First-principles data

With GGA-PBE, we obtain for the SnSi₃CGe₃(010) surface in Cm, monoclinic (3.8 Å film) an electron affinity of 4.24 eV.
Calculations on the CoPt₂NiSi₂(112̄0) surface in R3m, rhombohedral (3.8 Å film) with PET-OMat-S (machine-learned potential) yield a surface energy of 1.69 J/m2.
Calculations on the (100) face of YAP (YAlO₃) (5.3 Å film) with PW91 (remark: doubtful: it includes the strain energy of another functional's geometry) yield a surface energy of 1.49 J/m2.
With PET-OMat-S (machine-learned potential), we obtain for MnFe₂Ni₃ in P2/m, monoclinic (remark: without LO-TO splitting) a highest zone-center phonon of 276 cm-1.
Calculations on the Ti₂Mo₂CN₃(100) surface in Imm2, orthorhombic (4.3 Å film) with r²SCAN (remark: doubtful: it includes the strain energy of another functional's geometry) yield a surface energy of 2.88 J/m2.
With DFT-LDA, we obtain for the hexagonal MoP(112̄0) surface (9.6 Å film) a density of states within about 0.2 eV of the Fermi level of 0.902 states/eV per atom.
With PET-OMat-S (machine-learned potential), we obtain for Fe₂Co₄InAl in R3̄m, rhombohedral a shear modulus (Hill average) of 74.90 GPa, a Young's modulus (Hill average) of 196.8 GPa, an elastic constant C11 of 302.8 GPa, an elastic constant C12 of 121.1 GPa, an elastic constant C13 of 109.6 GPa and an elastic constant C33 of 299.6 GPa.
With GGA-PBEsol, we obtain for the (100) surface of HfSnO4 in Cmmm (10.2 Å film) a surface energy of 1.12 J/m2.